DFT results

HSE06 run on near-interfacial V_O defect containing 2 added H atoms, m-HfO2(001) on a-SiO2, 0.7 Å into the monoclinic HfO2 from interface 1 (remark: one site in one model; the passivant doesn't stay bonded at the defect; a nearby site is lower; a lower state of another sort isn't counted; its depth differs with its charge; not checked against measurements) finished: binding energy (positive if bound) relative to 2 separate atoms of interstitial H 4.7 Å into the monoclinic HfO2 (Fermi level at the VBM of monoclinic HfO2) = -0.22 eV
r²SCAN run on a-In–Ga–Zn–O with cation ratio In:Ga:Zn = 2:1:3, In atom (bonded to 6 O; 3.81 Å from the defect) at an O vacancy (charge +2; the missing O was bonded to 3 In and 1 Zn; nearest metals In at 2.2 Å, Zn at 2.4 Å, In at 2.4 Å, In at 2.5 Å and Zn at 2.8 Å) (remark: not checked against measurements; a learned potential made the glass; without the cell's charged background, about 0.2 eV higher per unit of positive charge; with the core hole its sign may differ) finished: initial-state In 1s binding-energy shift (relative to its element's mean in the defect-free film) = 0.08 eV, initial-state In 1s binding-energy shift (relative to the same atom without the defect) = -0.04 eV
LDA on r²SCAN+rVV10 geometries run on ferroelectric orthorhombic (Pca2_1) ZrO2 (001) film sandwiched between short-circuited SrO-terminated SrVO3(001) electrodes, 8 cation planes thick, cubic perovskite SrVO3 strained to fit the film, abrupt single-domain model, polarization counted from cubic fluorite (remark: the same calculation in r2SCAN+rVV10 missed its lab check; the electrode is strained by up to 6.3%; sensitive to spin; includes any change in the interface's bonding) finished: change in the electron barrier on polarization switching (pointing away from the electrode minus toward it) = -0.58 eV
PBEsol on r²SCAN+rVV10 geometries run on shorted thin-film capacitor of wurtzite-structured Al0.67Sc0.33N(0001) with Ti-terminated TiN(111) as top and bottom electrodes, 8 cation planes thick, ordered alloy with zigzag chains of the rarer cation, rock-salt TiN strained to fit the film, abrupt single-domain model, with Ru in place of the metal of the electrode's first plane at its top interface, polarized toward the top interface (remark: not checked against measurements; the electrode is strained by up to 5.6%) finished: shift of the top interface's electron barrier from the unmodified interface's = -0.03 eV
LDA run on anatase TiO2 with 1 La for Ti and 1 Sb for Ti in 16 formula units, lowest arrangement found, stress-free, space group Pm (remark: not checked against measurements; functionals give different space groups) finished: theoretical band gap = 2.04 eV
PBEsol run on hexagonal wurtzite ZnO having Li on 4.17% of its cation sites and compensating vacancies on 2.08% of its O sites, stress-free, one quasi-random Zn46Li2O47 cell, lowest unconstrained path found for polarization reversal in 48 formula units (remark: not checked against measurements) finished: switching barrier = 51.1 meV per formula unit
LAK on r²SCAN geometries run on non-crystalline In-Ga oxide of metal composition In:Ga = 2:1, In atom (bonded to 6 O; 3.77 Å from the defect) at an O vacancy (charge +2; the missing O was bonded to 1 In and 2 Ga; nearest metals Ga at 2.1 Å, Ga at 2.2 Å, In at 2.3 Å, Ga at 3.2 Å and In at 3.5 Å) (remark: such values missed their lab check, which had only other elements; a learned potential made the glass) finished: quadrupole coupling C_Q of ¹¹⁵In = 177 MHz
rev-vdW-DF2 run on surface reaction cyclo[CH2CH2CH2CH2CH2]* → cyclo[CH2CH2CH2CH2CH]* + H* over the Si-terminated (110) plane of Mo5Si3 (remark: not checked against measurements) finished: reaction energy (each species adsorbed separately) = -0.23 eV
r²SCAN+rVV10 run on bilayer of H-MoSeTe (Te-Mo-Se from the bottom) on H-MoSeTe (Se-Mo-Te from the bottom) sliding from AbA BaB to AbA CbC stacking, sites lettered from the bottom, anions in capitals (remark: not checked against measurements) finished: lattice constant (fixed at the lone layer's) = 3.418 Å, magnitude of the electrostatic potential step across a lone H-MoSeTe layer on this lattice = 0.788 V, interlayer binding energy (in AbA BaB stacking) = 22.31 meV/Å², sliding barrier (out of AbA BaB stacking) = 40.70 meV per unit cell, sliding barrier per area (out of AbA BaB stacking) = 4.022 meV/Å², sliding barrier (out of AbA CbC stacking) = 0.92 meV per unit cell
PBEsol run on HfO2:Y (Pca2₁, 6.25% cation-site substitution, 1.56% of O sites vacant for charge balance), clamped to the polar phase's (111) plane at 0% biaxial strain, in its own lowest orientation, one quasi-random Hf30Y2O63 cell (remark: not checked against measurements) finished: theoretical band gap (counting any defect levels) = 3.42 eV
PBE0-D3(BJ)/SMD//B3LYP-D4 run on rupture of the silicon–carbon bond of the low-k organosilicate model compound Si(OH)3-CH3 by the F⁻ anion in an aqueous medium, 6 further explicit waters, etchant at 1 mol/L, associative path (remark: this method missed its lab check) finished: Gibbs energy of the reactant complex relative to the separated reactants (25 °C) = 2.7 kJ/mol, Gibbs energy of the first transition state relative to the separated reactants (Si-F forms, 25 °C) = 54.5 kJ/mol, Gibbs energy of the intermediate relative to the separated reactants (adduct, 25 °C) = 47.4 kJ/mol, Gibbs energy of the second transition state relative to the separated reactants (Si-C breaks and H transfer, 25 °C) = 149.6 kJ/mol, Gibbs energy of the product complex relative to the separated reactants (25 °C) = -74.9 kJ/mol
HSE06 (relaxed in HSE06) run on Cl interstitial defect in a low-density amorphous InGaZnO4 network (5.24 g cm⁻³), at a site where it rests at charge -1 as a chloride ion, with Cl bonded to Zn at 2.52 Å, In at 2.70 Å, In at 2.87 Å, Fermi level at the conduction band minimum, against ½Cl2 (remark: a learned potential made the glass; not checked against measurements; one site in one model; includes a lasting rearrangement of the glass) finished: formation energy (charge -1) = -1.48 eV
r²SCAN+rVV10 run on Ir(111), with a quarter layer of O in fcc hollows (2×2), band of the bend of CH bonded to two C and Ru (mixed with the C-C stretch of CH bonded to two C and Ru; the 4th highest in wavenumber of 7 such; one mode per cell) at the reacting site after the step RuCp2 → C10H9Ru* + H* (RuCp2 dissociates at a C-H bond of a ring), 1.0 nm² cell (remark: not checked against measurements; the product may have lower forms) finished: infrared intensity (per cell, field normal to the surface) = 0.1 km/mol
ωB97M-V/C-PCM//B3LYP-D4 run on aqueous oxidation of the Si-H bond of Si-H on the dimer of a nine-atom cage cut from Si(100) and capped with H (a cluster model of silicon) by peracetic acid with HF, 3 further explicit waters, etchant at 1 mol/L, its parts already together, one-step oxidation (remark: this method missed its lab check) finished: Gibbs energy of the reactant complex relative to the separated reactants (25 °C) = 25.8 kJ/mol, Gibbs energy of the transition state relative to the separated reactants (Si-O forms, H-O forms, Si-H breaks, O-O breaks and 4 H transfers, 25 °C) = 141.1 kJ/mol, Gibbs energy of the product complex relative to the separated reactants (25 °C) = -382.1 kJ/mol
optB88-vdW//rev-vdW-DF2 run on Mo(CH2CHCHCH2)3 adsorbed on H-precovered Mo(110) with 11.4 H atoms per nm², 1.75 nm² cell (remark: the same calculation in rev-vdW-DF2 missed its lab check on clean surfaces; an adsorbed state may be short-lived) finished: change in adsorption energy from the clean surface (positive if weaker) = 3.38 eV
HSE06 run on wurtzite GaN in P63mc, B on Ga's site next to Be on Ga's site, charge 0, spin 1/2, about Cs symmetry, nucleus: Ga with 4 N at 1.92 to 2.01 Å, 2.01 Å from the atom with the most spin, mean of 2 alike (remark: the isotropic part lacks core polarization) finished: principal ⁶⁹Ga hyperfine value (smallest in size) = -87.3 MHz, principal ⁶⁹Ga hyperfine value (middle in size) = -89.2 MHz, principal ⁶⁹Ga hyperfine value (largest in size) = -92.6 MHz
HSE06 on r²SCAN geometries run on an extra K atom in amorphous HfO2, charge +1, Fermi level at mid-gap, mean over cells' lowest sites (remark: not checked against measurements; a learned potential made the glass; the glass settled further in some cells) finished: solution energy (against a free K atom) = -2.28 eV
RPBE//r²SCAN+rVV10 run on Re(0001) with 3.8 F per nm² on its terrace, etch step *ReF3 + *F → ReF4(g) (the Re is an adatom, and takes F from the terrace), 1.05 nm² cell (remark: not checked against measurements; a structure isn't fully relaxed; the path was followed in a higher electronic state) finished: activation barrier = 0.70 eV
RPBE//r²SCAN+rVV10 run on ZrO2(-111) (monoclinic, fluorinated surface, 18.0 F/nm²), reaction Zr(NMe2)3* + F* + Ga(NMe2)3(g) → Zr(NMe2)4* + GaF(NMe2)2(g) at a top Zr atom (originally bonded to 6 F; already out on the surface, 6.4 Å from its lattice site), in a rebuilt form of the surface, 1.33 nm² cell (remark: not checked against measurements; includes a rearrangement of the surface; the surface has many rebuilt forms, and lower ones may exist; the surface is metastable, as it has a lower form) finished: reaction energy of the ligand's uptake = 2.06 eV
r²SCAN+rVV10 run on 5-atom rhenium cluster on an unsupported MoS2 monolayer with one out of 16 upper-layer S atoms missing, lowest heaped or upright form finished: shortest Re-Re distance within the cluster = 2.34 Å, shortest distance to a surface S atom = 2.32 Å, net Bader charge on the cluster = 1.23 e, net Hirshfeld spin moment on the cluster = 0.5 μB, adhesion energy against the free cluster frozen in this shape (positive if bound) = 9.77 eV
DD-PBE0 on HSE06 geometries run on baddeleyite (ZrO2), Pt-on-Zr substitution, charge -3, spin 1/2, about C1 symmetry, nucleus: O with 1 Pt at 2.03 Å and 3 Zr at 2.07 to 2.23 Å, 2.03 Å from the atom with the most spin (remark: this charge is never the stable one) finished: isotropic ¹⁷O hyperfine coupling a = -9.36 MHz, axial ¹⁷O hyperfine coupling b (A∥ = a + 2b) = -2.24 MHz, quadrupole coupling eQVzz/h of ¹⁷O = -3.00 MHz, net spin on the atom (in its Voronoi cell) = 0.017 electrons
HSE06 on r²SCAN geometries run on non-crystalline Ga-Zn oxide of metal composition Ga:Zn = 1:1, O atom (bonded to 1 Ga and 3 Zn; 3.60 Å from the defect) at an O vacancy holding one H (charge -1; as H on metal; the missing O was bonded to 2 Ga and 1 Zn; nearest metals Ga at 1.8 Å, Ga at 1.8 Å, Zn at 2.4 Å, Zn at 3.0 Å and Zn at 3.3 Å) (remark: such values missed their lab check; a learned potential made the glass; metals trap two of the electrons) finished: quadrupole coupling C_Q of ¹⁷O = -3.17 MHz
PBE0-D3(BJ)//ωB97X-D3(BJ) run on gas-phase dissociation VEt3(OH) → VEt2(OH) + C2H5 (remark: not checked against measurements) finished: bond dissociation energy at 0 K = 1.94 eV
r²SCAN run on non-crystalline In-Zn oxide of metal composition In:Zn = 1:3, Zn atom (bonded to 3 O; 3.43 Å from the defect) at an O vacancy (charge 0; the missing O was bonded to 1 In and 3 Zn; nearest metals Zn at 1.8 Å, Zn at 1.9 Å, In at 2.2 Å, Zn at 2.8 Å and Zn at 3.4 Å) (remark: such values missed their lab check; a learned potential made the glass) finished: quadrupole coupling C_Q of ⁶⁷Zn = 54.2 MHz, field-gradient asymmetry η = 0.35